Calculated properties

LaPdPtZn intermetallic [No. 160] was studied in r2SCAN, where its field gradient Vzz (La) equals -9.50 ×10²¹ V/m², its field gradient's asymmetry (La) equals 0.00, its quadrupole coupling size (La) equals 47.3 MHz, its highest NQR line (La) equals 10.1 MHz, its field gradient Vzz (Pd) equals 8.66 ×10²¹ V/m² and its field gradient's asymmetry (Pd) equals 0.00.